WMo3SeTe7, sheet by DFT (PBEsol) (remark: doubtful) → work function 4.5 eV
TiMoN (titanium molybdenum nitride) [I4_1md], uniaxial [100] strain of -1.2% by PET-MAD-S 1.6 (machine-learned potential) → volume 12 Å³ per atom